DFT results

At the DFT (r2SCAN) level, SrNdCuS3 (Pnma) (remark: 4f levels left out) shows a first-order pressure coefficient of the electronic gap of -9.2 meV/GPa, a calculated hydrostatic deformation potential of the gap (dE_g/dlnV) of 0.50 eV, a calculated volume deformation potential of the minimum direct band gap of 0.50 eV and a B of 53.9 GPa.
According to r2SCAN+rVV10, La6SbP2Se3 (C2/m) has a nearest-neighbour bond length d(La–P) of 2.97 Å, a nearest-neighbour bond length d(La–Se) of 3.02 Å and a nearest-neighbour bond length d(La–Sb) of 3.13 Å.
According to r2SCAN+U, inverse trirutile Cr2WO6 (P42/mnm) has a Bader partial charge averaged over Cr sites of 1.93 e, a Bader partial charge averaged over W sites of 3.24 e and a Bader partial charge averaged over O sites of -1.18 e.
At the r2SCAN+rVV10 level, intermetallic BaPdBi2 (Cmmm) shows a 6p orbital population per Bi atom (occupied states) of 3.7 and a mean energy of the filled bismuth 6p states measured from the Fermi level of -2.94 eV.
At the r2SCAN+U level, nickel gold indium oxide (NiAu2InO6) (C2/c) shows a 5p orbital population per In atom (occupied states) of 0.7, a DOS-weighted average of E − E_VBM over occupied In 5p states of -3.86 eV, a 2p orbital population per O atom (occupied states) of 4.9 and a DOS-weighted average of E − E_VBM over occupied O 2p states of -3.34 eV.
According to r2SCAN+rVV10, LiAu(IO3)4 (P-1) has a ΔHf of -0.5 eV atom⁻¹.
According to r2SCAN+rVV10, NaPb2ICl4 (C2/m) has an electron effective mass along [010] of 0.41 m0, an electron effective mass at 16° from the normal to the ab plane of 0.51 m0 and a me* (16° from [100]) of 1.4 m0.
According to hybrid DFT (HSE06), strontium lanthanum selenide (SrLa2Se4) (Fd-3m) has a calculated band-gap energy of 3.1 eV.
According to DFT (r2SCAN), intermetallic Sc3Zr2Bi3 (P63/mcm) has a shear modulus of 39.2 GPa, a modulus of elasticity in tension of 102 GPa, a lateral contraction ratio ν of 0.30, a density of 8.08 g cm⁻³, a B of 83.2 GPa and a universal anisotropy factor AU of 0.34.
According to DFT (r2SCAN), Ta4GeB3 (P63/mmc) has an interband ε2 at 3 eV of 16 and an interband ε2 at 5 eV of 12.
According to DFT (r2SCAN), Zr2NiRh (Amm2) has a 4d orbital population per Zr atom (occupied states) of 3.0, a mean energy of the filled zirconium 4d states measured from the Fermi level of -2.34 eV, a 3d orbital population per Ni atom (occupied states) of 8.8, a mean energy of the filled nickel 3d states measured from the Fermi level of -2.11 eV, a 4d orbital population per Rh atom (occupied states) of 8.3 and a mean energy of the filled rhodium 4d states measured from the Fermi level of -3.11 eV.
At the r2SCAN+rVV10 level, C20H14N4O4 (P-1) shows a 2p orbital population per C atom (occupied states) of 2.8, a DOS-weighted average of E − E_VBM over occupied C 2p states of -5.13 eV, a 1s orbital population per H atom (occupied states) of 0.7, a DOS-weighted average of E − E_VBM over occupied H 1s states of -6.15 eV, a 2p orbital population per O atom (occupied states) of 4.4 and a DOS-weighted average of E − E_VBM over occupied O 2p states of -3.95 eV.
At the DFT (r2SCAN) level, Ti3Zn (Pm-3n) shows a calculated band-gap energy of 0.0 eV.
At the DFT (r2SCAN) level, intermetallic BaAu2Ga5 (C2/m) shows a 5p orbital population per Ba atom (occupied states) of 5.9, a mean energy of the filled barium 5p states measured from the Fermi level of -13.74 eV, a 5d orbital population per Au atom (occupied states) of 9.5, a mean energy of the filled gold 5d states measured from the Fermi level of -5.44 eV, a 4s orbital population per Ga atom (occupied states) of 1.3 and a mean energy of the filled gallium 4s states measured from the Fermi level of -6.13 eV.
At the DFT (r2SCAN) level, silver nickel chromium sulfide (Ag2NiCr2S6) (C2/m) shows a Pugh's ratio B/G of 2.78, a speed of longitudinal sound waves of 4.06 km/s, a shear-wave speed cs of 2.00 km/s, an average sound velocity of 2.25 km/s, a characteristic Debye temperature Θ of 248 K and a theoretical minimum κL of 0.62 W/(m K).
According to r2SCAN+U, Co2(PO4)Cl (C2/c) has an elastic tensor component C44 of 41.6 GPa, an elastic tensor component C55 of 43.5 GPa, an elastic tensor component C66 of 39.2 GPa, an elastic tensor component C15 of -8.7 GPa, an elastic tensor component C25 of -13.7 GPa and an elastic tensor component C35 of -8.8 GPa.
According to r2SCAN+rVV10, calcium bismuth arsenide (Ca8BiAs5) (I-4) has an average volume per atom of 26 A^3/atom.
According to r2SCAN+rVV10, C11H12ClFN2O2 (P-1) has an effective mass of electrons at an angle of 9° to the crystallographic b axis of 3.1 m0, an electron effective mass at 9° from the normal to the ab plane of 11 m0 and an electron eff. mass (2° off the (100) normal) of 18 m0.
At the r2SCAN+U level, Ba2FeTeO6 (I4/mmm) shows an average atomic basin volume of barium from Bader analysis of 21.5 Å³, an average atomic basin volume of iron from Bader analysis of 9.5 Å³, an average atomic basin volume of tellurium from Bader analysis of 8.4 Å³ and an average atomic basin volume of oxygen from Bader analysis of 12.8 Å³.
According to DFT (r2SCAN), intermetallic Y2TiIr2 (C2/c) has an average volume per atom of 21 A^3/atom.
According to r2SCAN+rVV10, Ba2HfSe3S (Immm) has a 5p orbital population per Ba atom (occupied states) of 6.0, a DOS-weighted average of E − E_VBM over occupied Ba 5p states of -12.50 eV, a 5d orbital population per Hf atom (occupied states) of 2.8, a 4p orbital population per Se atom (occupied states) of 5.1, a DOS-weighted average of E − E_VBM over occupied Se 4p states of -1.62 eV and a 3p orbital population per S atom (occupied states) of 4.9.
At the DFT (r2SCAN) level, intermetallic YZrRu (P-62m) shows a volume-normalised absorption cross-section of a small spherical particle in water over 400–700 nm of 11 μm²/μm³ and a volume-normalised absorption cross-section of a small spherical particle in water over 700–1350 nm of 5.2 μm²/μm³.
At the r2SCAN+SOC level, manganese nickel silicide (Mn3Ni2Si) (Fd-3m) shows a magnetic polarization J (spin only) of 0.64 T.
At the DFT (r2SCAN) level, magnesium aluminum boride (Mg3AlB8) (P6/mmm) shows a ΔHf of -0.2 eV atom⁻¹.
At the DFT (r2SCAN) level, intermetallic BaAg2In2 (Pnma) shows a Bader partial charge averaged over Ba sites of 1.27 e, a Bader partial charge averaged over Ag sites of -0.63 e and a Bader partial charge averaged over In sites of -0.01 e.
At the DFT (r2SCAN) level, AcCuSeS (P21/c) shows a Vzz at the Se nucleus of 17.6 ×10²¹ V/m², a Se quadrupolar asymmetry parameter ηQ of 0.50, a Vzz at the S nucleus of 4.67 ×10²¹ V/m², a S quadrupolar asymmetry parameter ηQ of 0.59, a size of the S NMR quadrupolar coupling CQ of 7.84 MHz and a maximum sulfur nuclear quadrupole resonance (NQR) frequency of 4.14 MHz.
According to DFT (r2SCAN), BaNd2CoS5 (I4/mcm) has an elastic tensor component C11 of 109 GPa, an elastic tensor component C12 of 49.2 GPa, an elastic tensor component C13 of 41.8 GPa, an elastic tensor component C33 of 121 GPa, an elastic tensor component C44 of 37.8 GPa and an elastic tensor component C66 of 42.9 GPa.
At the DFT (r2SCAN) level, Zr6MnAu (I4/mmm) shows a shear modulus of 34.1 GPa, a modulus of elasticity in tension of 91.8 GPa, a lateral contraction ratio ν of 0.35, a density of 7.81 g cm⁻³, a B of 99.2 GPa and a universal anisotropy factor AU of 2.7.
At the DFT (r2SCAN) level, intermetallic YScCu (Pnma) shows a nearest-neighbour bond length d(Sc–Cu) of 2.59 Å and a nearest-neighbour bond length d(Y–Cu) of 2.78 Å.
At the DFT (r2SCAN) level, Mn2Pd5Au5 (C2/m) shows a density of states at the Fermi energy of 0.29 per eV per atom.
At the DFT (r2SCAN) level, intermetallic Sc4Pd2In5 (P2/m) shows an interband ε2 at 3 eV of 12 and an interband ε2 at 5 eV of 8.1.
At the r2SCAN+rVV10 level, rubidium zinc antimonide (Rb2Zn5Sb4) (Cmcm) shows a bulk modulus K of 40 GPa.